DFT results

Task: estimate the LDA result for a two-dimensional (2D) nanosheet of ordered W0.5Mo0.5Te2.
Answer: electron affinity 3.85 eV